First-principles data

Compound  Space group  System  Method  Result
SiNF  Pca2₁  -  r2SCAN  calculated band gap 6.20 eV
SrCaGe₂O₆  Pmn2₁  -  r2SCAN  formation energy -2.44 eV per atom
TiNi4P2  P42/mnm  (110) surface  r2SCAN  work function 4.99 eV
NiNb₈Si₂Te₈  I222  double counting: fixed, bands: pbesol, kelvin: 600  PBEsol+DMFT at 600 K with a fixed double counting, paramagnetic  paramagnet's gap by DMFT 0.0 eV; paramagnet's largest lasting local moment along one axis by DMFT 0.17 μB; largest instantaneous local moment along one axis by DMFT 1.72 μB
NbFe₂Au₇  P4/mmm  -  r2SCAN  formation energy -0.01 eV per atom
CaGe₈  P6₃mc  -  r2SCAN  formation energy -0.16 eV per atom
SrCaTiO4  P4/nmm  compare: mixture  LDA  calculated band gap in LDA 1.93 eV
inverse Heusler Fe₂RhGe  -  -  r2SCAN  volume 12.7 Å³ per atom
ScTi₃N₅  Cmcm  -  r2SCAN+rVV10  formation energy -1.86 eV per atom
Zr2TiO6  P2/c  -  r2SCAN+rVV10  formation energy -3.67 eV per atom
MgCdAs8  P-1  (011) surface  r2SCAN+rVV10  work function 4.55 eV
Cu₂FeGaTe₄  P4̄m2  -  HSE06  calculated least direct gap 0.96 eV; calculated band gap with spin-orbit coupling 0.86 eV
Y₂RhSb  Pnma  (101) slab  r2SCAN  surface energy 0.93 J/m²
Sr2CaSi2O7  P-421m  -  r2SCAN  magnetic moment 0.00 μB per atom
Na₄Mn₂Sc₃RhS₁₀  P3m1  -  r2SCAN  volume 19.7 Å³ per atom
Sc₂SbTe₃  P2₁/m  -  r2SCAN+rVV10  density 5.46 g/cm³; energy above competing phases 20 meV/atom; cohesive energy 4.30 eV/atom; states at Fermi level 0.16 per eV per atom
CuCrF₈  P1̄  -  r2SCAN+U+rVV10  shear modulus 17 GPa; Young's modulus 42 GPa
WSi3  Fddd  -  r2SCAN  formation energy -0.15 eV per atom
Co₃Ni₃C  P3̄m1  -  PBEsol  density 8.76 g/cm³; energy above competing phases 100 meV/atom; states at Fermi level 0.87 per eV per atom
LiTi(CN₂)₂  Pbcn  double counting: fixed, bands: r2scan, kelvin: 600  r2SCAN+DMFT at 600 K with a fixed double counting, paramagnetic  paramagnet's gap by DMFT 0.0 eV; paramagnet's largest lasting local moment along one axis by DMFT 0.68 μB; largest instantaneous local moment along one axis by DMFT 1.44 μB
Ru3Se5F2  P21  -  r2SCAN+rVV10  volume 16.6 Å³ per atom
Pd₅Te₄  P2/c  -  r2SCAN+rVV10  volume 22.3 Å³ per atom
ScAlZrSe₅  Pmn2₁  -  r2SCAN+rVV10  density 4.38 g/cm³; energy above competing phases 40 meV/atom; cohesive energy 4.91 eV/atom
Cs₂EuO₂  P3̄m1  -  r2SCAN  volume 29.5 Å³ per atom
BeAl2Sn2N4  P21  -  r2SCAN+rVV10  formation energy -0.92 eV per atom
Mg₄(BH₄)(BO₃)₂F  P2  -  HSE06  calculated band gap 6.61 eV
Y6Co13Cu5  R-3m  u: 5.9, double counting: fixed, bands: r2scan, kelvin: 600  r2SCAN+DMFT at 600 K with U = 5.9 eV and a fixed double counting, paramagnetic  paramagnet's gap by DMFT 0.0 eV; paramagnet's largest lasting local moment along one axis by DMFT 0.53 μB; largest instantaneous local moment along one axis by DMFT 1.47 μB
YCoHfN3  Cm  -  r2SCAN  volume 11.4 Å³ per atom
Sr₂CrOsO₆  P4/nnc  -  r2SCAN+U  volume 11.9 Å³ per atom
Ca₂TiVO₆  P2₁/c  -  r2SCAN+U  calculated least direct gap 0.62 eV
GaSi3  I-42d  -  r2SCAN  density 3.04 g/cm³; energy above competing phases 176 meV/atom; cohesive energy 4.03 eV/atom; states at Fermi level 0.52 per eV per atom
TiFeSi  Pnma  j: 0.7, double counting: fixed, bands: pbesol, kelvin: 600  PBEsol+DMFT at 600 K with J = 0.7 eV and a fixed double counting  magnetic ions' share of the states at the poorer edge of the gap by DMFT, taken as 0 if there is no gap or a wide band sets it 0.00 %